Computed values

| formula | symmetry | system | theory | remark | ΔEf [eV atom⁻¹] | expt. |
|---|---|---|---|---|---|---|
| Co2Ge | Pnma | - | PBEsol | - | -0.2 | - |
| Rh4Co5 | I4/mmm | - | r2SCAN | doubtful: it includes the strain energy of another functional's geometry | 0.0 | - |
| Zr2Ir2SiGe | Pmn21 | - | r2SCAN | - | -1.1 | - |
| K2TeBr4I2 | C2/m | - | vdW-DF-cx | doubtful: it includes the strain energy of another functional's geometry | -1.3 | - |
| Sr3Au2Sn | P4/mmm | - | PBEsol | - | -0.7 | - |
| NbW3Mo2 | Imma | - | HSE06 | doubtful: it includes the strain energy of another functional's geometry | -0.1 | - |
| Mg4Pt2GaSi | P-6m2 | - | r2SCAN | - | -0.7 | - |
| Nb2O5 | Pbam | - | r2SCAN | - | -2.9 | Nb2O5 (phase not stated): formation enthalpy = -455.2 kcal/mol (298 K, combustion calorimetry) |
| LaScPd2Ga2 | P-3m1 | - | PBEsol | - | -0.9 | - |
| Sr2AgSbO6 | I4/m | - | TM | - | -1.9 | - |
| MnFe2Co | Pmm2 | - | HSE06 | doubtful: it includes the strain energy of another functional's geometry | 0.0 | - |
| Hf2ZrN | Cmmm | - | HSE06 | doubtful: it includes the strain energy of another functional's geometry | -1.0 | - |
| Hf2IrSi2 | P4/mbm | - | r2SCAN | - | -1.1 | - |
| La3Pd | Pnma | - | SevenNet-l3i5 (machine-learned potential) | - | -0.5 | - |
| AgCu2AsS4 | Pmn21 | - | r2SCAN+D3(BJ) | doubtful: it includes the strain energy of another functional's geometry | -0.3 | - |
| La2GaAl5 | Amm2 | - | optB88-vdW | doubtful: it includes the strain energy of another functional's geometry | -0.5 | - |
| BaCa3La2N4 | Pm | - | r2SCAN+D3(BJ) | - | -1.2 | - |
| HfSi2C3 | P3m1 | - | PBEsol | - | -0.1 | - |
| anatase TiO2 | I41/amd | - | PBEsol | - | -3.2 | formation enthalpy = -939.7 kJ/mol (anatase, 298 K) |
| SrPb2TeSe2 | Imm2 | - | PBEsol | - | -1.0 | - |
| WSnS4 | Pmmn | 2D sheet, 1 monolayer | HSE06 | doubtful: it includes the strain energy of another functional's geometry | -0.3 | - |
| GaB3P4 | Amm2 | - | PBEsol+D3 | doubtful: it includes the strain energy of another functional's geometry | -0.1 | - |
| La2Ru2Al | C2/c | - | TM | - | -0.3 | - |
| Zr2Pt2GaBi | I-42d | - | LDA | doubtful: it includes the strain energy of another functional's geometry | -0.9 | - |